Task: estimate the HSE06 result for Am3NaO14Sb2Ti2 (C2/m).
Answer: calculated direct gap E_g^dir 2.28 eV

Q: What does r²SCAN give for AlFO4Sr3 (I4/mcm)?
A: The Al–O nearest-neighbor distance is 1.77 angstrom, the Sr–O nearest-neighbor distance is 2.45 angstrom and the Sr–F nearest-neighbor distance is 2.51 angstrom.

Task: estimate the HSE06 result for Nd(HSeO3)(SeO3)·2H2O (P212121) (remark: 4f levels left out).
Answer: calculated direct gap E_g^dir 6.26 eV

Task: estimate the r²SCAN result for CuS2ScSrTe (Cmcm).
Answer: effective hole mass parallel to a 0.19 mₑ and hole effective mass along [001] 0.80 mₑ

Task: estimate the r²SCAN result for Ba3O9Pb2Sb (P-1).
Answer: density of states at the Fermi energy including spin-orbit interaction 0.08 per eV per atom

Task: estimate the r²SCAN result for Y3ZnAl3Si2 (P-62m).
Answer: density of states at the Fermi energy 0.38 per eV per atom

Q: What does r²SCAN give for Sc6MnBi2 (P-62m)?
A: The Sc 3d projected DOS at the Fermi level (states/eV per Sc atom) is 0.54, the Mn 3d projected DOS at the Fermi level (states/eV per Mn atom) is 0.092, the Bi 6s projected DOS at the Fermi level (states/eV per Bi atom) is 0.002 and the Bi 6p projected DOS at the Fermi level (states/eV per Bi atom) is 0.045.

Q: What does r²SCAN give for GaScZn (P63/mmc)?
A: The average QTAIM charge of Sc is 1.48 e, the average QTAIM charge of Zn is -0.55 e and the average QTAIM charge of Ga is -0.93 e.